DFT results

When a C atom (in C9H24N3Zr; bonded to 2 H, N and C; one of 3 alike) of the adsorbed product of the step O-H* + Zr(NEtMe)4 → O-Zr(NEtMe)3* + HNEtMe on ZrO₂(1̄11) (monoclinic, hydroxylated, bridging OH at 4.5 nm⁻²) (coverage = 0.75/nm2) is calculated with PBEsol ΔSCF on r2SCAN+rVV10 geometries (remark: its lab check passed, but had no case like this; the product may have lower forms), the C 1s XPS binding energy referred to the vacuum level of the surface before adsorption and calibrated to a single measured peak is 290.16 eV. We ran HSE06 ΔSCF on r2SCAN+rVV10 geometries on a C atom (in C2H4O2; bonded to 2 O and C, and to C of the surface) of reacted acetic acid (turned into C3H7O2 (with CH3 from the slab, on Si)) on α-cristobalite SiO2(101) with 2.4 OSiMe3 and 2.4 OH per nm² (coverage 0.61 per nm²) (remark: its lab check passed, but had no case like this; one of several forms of this termination; other products may be lower) and found that its C 1s XPS binding energy referred to the vacuum level of the surface before adsorption and calibrated to a single measured peak is 293.17 eV.